First-principles data

| Compound | Space group | System | Theory | Remark | Result |
|---|---|---|---|---|---|
| rhombohedral SnGe₃ | R3m, #160 | - | HSE06 | - | density of states within about 0.2 eV of the Fermi level 0.019 states/eV per atom |
| Sc2SiGe | Amm2 | +3.38% shear strain between [010] and [001] | PBEsol+SOC | - | density of states within about 0.2 eV of the Fermi level 0.524 states/eV per atom; mean Fermi velocity 4.296 10⁵ m/s |
| tetragonal Hf₄PtPd | P4/mmm, #123 | under uniaxial strain of +2.4% in the [001] direction | rev-vdW-DF2 | - | density of states within about 0.2 eV of the Fermi level 0.589 states/eV per atom; uniaxial stress, positive in tension 1.882 GPa |
| trigonal Hf₃WAl₂ | P3̄m1, #164 | - | PBEsol+SOC | - | density of states within about 0.2 eV of the Fermi level 0.299 states/eV per atom |
| V2GaC | P63/mmc | +2.4% uniaxial strain along [11-20] | r²SCAN+SOC | - | density of states within about 0.2 eV of the Fermi level 0.569 states/eV per atom; energy relative to the unstrained cell 5.978 meV/atom; uniaxial stress, positive in tension 6.740 GPa |
| cubic NiSiP | F4̄3m, #216 | - | PBEsol | - | density of states within about 0.2 eV of the Fermi level 0.582 states/eV per atom; mean Fermi velocity 5.328 10⁵ m/s |
| orthorhombic W₂Ru₂CN | Imm2, #44 | - | HSE12s+SOC | - | density of states within about 0.2 eV of the Fermi level 0.526 states/eV per atom |
| cubic VFeCoAl | F4̄3m, #216 | - | r2SCAN | - | density of states within about 0.2 eV of the Fermi level 0.529 states/eV per atom; mean Fermi velocity 2.134 10⁵ m/s; spin polarisation near the Fermi level 92.93 %; largest spin moment on one atom 0.827 μB |
| Gd2Cu2GeSn | P-6m2 | - | PBEsol | - | density of states within about 0.2 eV of the Fermi level 0.309 states/eV per atom; spin polarisation near the Fermi level 32.95 %; shear modulus (Hill average) 51.33 GPa; Young's modulus (Hill average) 128.1 GPa; elastic constant C11 183.9 GPa; elastic constant C12 66.80 GPa |
| tetragonal MoPt₃Cu₂ | P4/mmm, #123 | - | PBEsol | - | density of states within about 0.2 eV of the Fermi level 0.594 states/eV per atom; shear modulus (Hill average) 104.6 GPa; Young's modulus (Hill average) 274.5 GPa; elastic constant C11 419.8 GPa; elastic constant C12 135.3 GPa; elastic constant C13 199.0 GPa |
| tetragonal WAgGa | P4/nmm, #129 | - | vdW-DF2 | - | density of states within about 0.2 eV of the Fermi level 0.264 states/eV per atom |
| tetragonal NbRuSi | P4/nmm, #129 | - | rMS-RPBEl | - | density of states within about 0.2 eV of the Fermi level 0.713 states/eV per atom |
| hexagonal TiN | P6̄m2, #187 | - | HSE06 | - | density of states within about 0.2 eV of the Fermi level 0.124 states/eV per atom; spin polarisation near the Fermi level -25.41 %; largest spin moment on one atom 0.647 μB |
| V4Pd | Fmmm | - | HSE06 | - | density of states within about 0.2 eV of the Fermi level 0.704 states/eV per atom; shear modulus (Hill average) 50.95 GPa; Young's modulus (Hill average) 140.9 GPa; Poisson's ratio (Hill average) 0.383; longitudinal speed of sound in a polycrystal 5.922 km/s; transverse speed of sound in a polycrystal 2.579 km/s |
| cubic W₃Rh | Fm3̄m, #225 | - | PBEsol | - | density of states within about 0.2 eV of the Fermi level 1.473 states/eV per atom; mean Fermi velocity 2.779 10⁵ m/s; shear modulus (Hill average) 47.72 GPa; Young's modulus (Hill average) 136.1 GPa; elastic constant C11 312.9 GPa; elastic constant C12 302.9 GPa |
| rhombohedral Hf₂CrMn₃ | R3̄m, #166 | under uniaxial strain of +1.5% in the [11̄00] direction | LDA | doubtful | density of states within about 0.2 eV of the Fermi level 0.936 states/eV per atom; spin polarisation near the Fermi level 28.53 %; largest spin moment on one atom 1.330 μB |